Computed values

r2SCAN+rVV10 gives O2 on Ge(111) whose top Ge atoms each carry one H (molecular adsorption, coverage 0.80 nm⁻²) (remark: not checked against measurements; at best metastable, as a reacted form is lower in r2SCAN+rVV10) an adsorption energy (negative if bound) of -0.07 eV.

ωB97M-V//r2SCAN+rVV10 predicts that SiH3(NMe2) adsorbed on hydroxylated tetragonal SrTiO3(001), SrO-ended, with 3.3 OH that bridge two Sr and 3.3 lattice OH per nm² (molecular adsorption, coverage 0.83 nm⁻²) (remark: not checked against measurements; the real surface's reconstruction is left out; the surface is metastable, as it has a lower form; a bond of the surface opens) has an adsorption energy (negative if bound) of -1.64 eV.

optB88-vdW//rev-vdW-DF2 predicts that H2O on CH3/Ru(0001) at a precoverage of 6.9 CH3/nm² (in-plane cell area 1.02 nm²) (remark: the same calculation in rev-vdW-DF2 missed its lab check on clean surfaces) has an adsorption energy (negative if bound) of -0.42 eV and a change in adsorption energy from the clean surface (positive if weaker) of 0.18 eV.

rev-vdW-DF2//r2SCAN+rVV10 gives Si2Cl6 adsorbed on fluorinated rutile SnO2(110), with 4.7 terminal F and 4.7 bridging F per nm² (coverage 0.78 per nm², intact) (remark: not checked against measurements; depends on the slab's thickness; at best metastable, as a reacted form is lower in r2SCAN+rVV10) an adsorption energy (negative if bound) of -0.48 eV.

rev-vdW-DF2//r2SCAN+rVV10 gives MoCl5* on bixbyite In2O3(111) fluorinated with 3.4 bridging F per nm² (molecular adsorption, coverage 0.56 nm⁻²) (remark: not checked against measurements; at best metastable, as a reacted form is lower in r2SCAN+rVV10; a bond of the surface opens) an adsorption energy (negative if bound) of -1.77 eV.

rev-vdW-DF2 gives RhCl(CO)2 on NH/Rh(211) at a precoverage of 7.5 NH/nm² (in-plane cell area 1.07 nm²) (remark: this method missed its lab check on clean surfaces; the layer rearranges into a higher form than its reference, and a lower one may exist; an adsorbed state may be short-lived) an adsorption energy (negative if bound) of -3.11 eV.

optB88-vdW//rev-vdW-DF2 gives Co(CO)4 on the Si-terminated (111) surface of CoSi2 precovered with 5.4 I/nm² (in-plane cell area 1.12 nm²) (remark: the same calculation in rev-vdW-DF2 missed its lab check on clean surfaces) an adsorption energy (negative if bound) of -1.24 eV and a change in adsorption energy from the clean surface (positive if weaker) of 0.57 eV.

rev-vdW-DF2 predicts that SiH2Cl2 on silicon-terminated tetragonal WSi2(112) with a pre-existing CO coverage of 9.6 per nm² (in-plane cell area 1.24 nm²) (remark: this method missed its lab check on clean surfaces; the surface itself rearranges; the layer rearranges into a lower form than its reference; the layer has a lower arrangement that the search missed; the search may have missed a lower arrangement of the layer; may include a further rebuilding of the surface; the layer is metastable) has an adsorption energy (negative if bound) of -0.32 eV and a change in adsorption energy from the clean surface (positive if weaker) of 0.07 eV.

RPBE//rev-vdW-DF2 gives Al(C2H5)3 on the Al-terminated (110) surface of Al3Ta precovered with 7.2 Cl/nm² (in-plane cell area 1.4 nm²) (remark: the same calculation in rev-vdW-DF2 missed its lab check on clean surfaces; the surface itself rearranges; the layer rearranges into a lower form than its reference; may include a further rebuilding of the surface) an adsorption energy (negative if bound) of 0.23 eV.

rev-vdW-DF2//r2SCAN+rVV10 gives SiMe2(NMe2)2 adsorbed on amorphous HfO2 with 6.7 F per nm² (molecular adsorption, coverage 0.84 nm⁻²) (remark: not checked against measurements; one small patch, and a learned potential made the glass; the surface is metastable, as it has a lower form) an adsorption energy (negative if bound) of -1.61 eV.

ωB97M-V//r2SCAN+rVV10 predicts that AlMe2(OiPr) adsorbed on GaN(0001), with OH on three in four of the top Ga atoms and H2O on the rest (molecular adsorption, coverage 0.95 nm⁻²) (remark: not checked against measurements; the slab has an unscreened polarization field; counts from the monomer, though the vapour can be largely dimers; the surface is metastable, as it has a lower form; at best metastable, as a reacted form is lower in r2SCAN+rVV10) has an adsorption energy (negative if bound) of -2.11 eV.

optB88-vdW//rev-vdW-DF2 gives Ni(iPr-dad)2 adsorbed on Ni/Si-terminated NiSi(111) precovered with 2.6 Si per nm² (1.54 nm² cell, iPr-dad: 1,4-diisopropyl-1,4-diazabutadiene) (remark: the same calculation in rev-vdW-DF2 missed its lab check on clean surfaces) an adsorption energy (negative if bound) of -2.08 eV.

r2SCAN+rVV10 gives H2 on Si(110) whose top Si atoms each carry one H (molecular adsorption, coverage 0.80 nm⁻²) (remark: not checked against measurements) an adsorption energy (negative if bound) of -0.03 eV.

r2SCAN+rVV10//rev-vdW-DF2 gives HF/F-covered γ-TiAl(110) (Al-terminated, 21.2 F/nm²) (in-plane cell area 1.37 nm²) (remark: the same calculation in rev-vdW-DF2 missed its lab check on clean surfaces; the surface itself rearranges; an adsorbed state may be short-lived; the layer has a lower arrangement that the search missed; may include a further rebuilding of the surface; the layer is metastable; the slab's lower magnetic state isn't used) an adsorption energy (negative if bound) of -0.54 eV.

optB88-vdW//rev-vdW-DF2 gives Al(C2H5)3 adsorbed on the CH2CHCH2-precovered (2.9 nm⁻²), Al/Ir-terminated IrAl(110) surface (in-plane cell area 1.02 nm²) (remark: the same calculation in rev-vdW-DF2 missed its lab check on clean surfaces; an adsorbed state may be short-lived; it may split as it lands) an adsorption energy (negative if bound) of -1.14 eV.

rev-vdW-DF2 gives adsorbed SiCl4 on the silicon-terminated (111) surface of NiSi2 already bearing 3.5 CH3 per square nanometer (in-plane cell area 1.15 nm²) (remark: this method missed its lab check on clean surfaces) an adsorption energy (negative if bound) of -0.44 eV and a change in adsorption energy from the clean surface (positive if weaker) of -0.03 eV.